DFT results

crystal & method & remark & result \\
\hline
Pm-3n Mo3Ga(100) on P-31m CdAs2O6(10-12) & r²SCAN+rVV10 & - & shortest distance across the interface 2.03 Å; dipole potential step across the interface -1.20 eV \\
Immm V3B4(001) on R-3m NiCl2(0001) & r²SCAN+rVV10 with HSE06 band edges & this method failed a lab check: a barrier's change between two metals on one substrate & barrier height Φ$_{Bn}$ 1.18 eV; barrier height Φ$_{Bp}$ 3.05 eV \\
R-3c InF3(0001) on Pnma YAlO3(110) & r²SCAN+rVV10 with HSE06 band edges & - & E$_{v}$(film) - E$_{v}$(substrate) -2.54 eV; E$_{c}$(film) - E$_{c}$(substrate) -3.46 eV \\
GaAs(110)/InGaP$_{2}$(100) [zincblende (110)], lattice match 3 & r²SCAN+rVV10 & - & ideal work of separation 1.03 J m-2; minimum film–substrate interatomic distance 2.34 Å; potential energy step across the interfacial dipole layer -0.19 eV \\
Fe3Hf on amorphous Al2O3 & r²SCAN with HSE06 band edges & a learned potential made the glass; doubtful & barrier height Φ$_{Bp}$ 4.457 eV \\
two-layer SnSb$_{2}$Te$_{4}$ slab & r²SCAN+rVV10 & - & interfacial normal stiffness 31.3 GPa/nm; interlayer shear force constant per unit area 17.1 GPa/nm; interlayer gap between outermost atomic planes 2.932 Å \\
Er3Si5 on GaSb(110) & r²SCAN with HSE06 band edges & this method failed a lab check: a barrier's change between two contacts on one III–V crystal; this method failed a lab check: a barrier's change between two nitrides or other such compounds on Si or Ge; 4f levels left out & barrier height Φ$_{Bn}$ 0.07 eV; barrier height Φ$_{Bp}$ 0.46 eV \\
LiCl(001)–W(110) interface & r²SCAN+rVV10 with HSE06 band edges & - & barrier height Φ$_{Bn}$ 3.60 eV \\
Ag$_{2}$GeS$_{3}$(100)/LuVO$_{4}$(100) & r²SCAN+rVV10 & - & work of separation W$_{sep}$ 0.32 J m-2; shortest distance across the interface 2.52 Å; dipole potential step across the interface 0.25 eV \\
InGaZnO$_{4}$(11$\bar{2}$0)/GeS(100) & r²SCAN+rVV10 with HSE06 band edges & - & E$_{v}$(film) - E$_{v}$(substrate) -2.01 eV; E$_{c}$(film) - E$_{c}$(substrate) -0.72 eV \\
a-La$_{0.7}$B$_{0.3}$O$_{1.29}$N$_{0.14}$/GaN & r²SCAN with hybrid band edges & a learned potential made the glass; this method failed a lab check: barrier for electrons & E$_{c}$(insulator) - E$_{c}$(semiconductor) 1.834 eV \\
a-HfO$_{2}$ covered by crystalline CdPt & DFT-r2SCAN & a learned potential made the glass & work function Φ of the detached electrode 4.323 eV; unrelaxed W$_{sep}$ 1.439 J m-2 \\
Cd$_{0.9375}$Mg$_{0.0625}$S$_{0.1875}$Se$_{0.6875}$Te$_{0.125}$/CdSe heterostructure on a (001) GaSb substrate & HSE06 + spin-orbit coupling & - & E$_{c}$(second layer) - E$_{c}$(first layer) -0.122 eV; E$_{v}$(first layer) - E$_{v}$(second layer) 0.110 eV; calculated energy gap of the first layer 1.400 eV; calculated energy gap of the second layer 1.388 eV \\
I4/mmm Sr4P2O(001) on P2/c ScTaO4(11-1) & r²SCAN+rVV10 & - & work of separation W$_{sep}$ 0.88 J m-2; shortest distance across the interface 2.43 Å; dipole potential step across the interface -0.88 eV \\
RbAgO(100)/rhombohedral MoS$_{2}$(0001) & r²SCAN+rVV10 with HSE06 band edges & - & E$_{v}$(film) - E$_{v}$(substrate) 0.39 eV; E$_{c}$(film) - E$_{c}$(substrate) 1.86 eV \\
TiAl(110)/ZrSiO$_{4}$(100) & r²SCAN+rVV10 & this method failed a lab check: work of separation & work of separation W$_{sep}$ 1.30 J m-2 \\